Compound	Space group	Functional	Shear modulus [GPa]	Young modulus [GPa]
Ge2Te3	R-3	r2SCAN+rVV10	11	27